Q: What does DFT (PBEsol) give for a Nb_Mg^{×} center in Nb2MgS4 (Pnnm) (relative to the pure elements, supercell of 28 atoms)?
A: The formation energy E_f is 1.57 eV.

Task: estimate the TM result for a V_Sb^{×} center in GaBPSb (P3m1) (supercell of 36 atoms).
Answer: total magnetic moment per cell 0.997 μB and maximum local spin moment 0.109 μB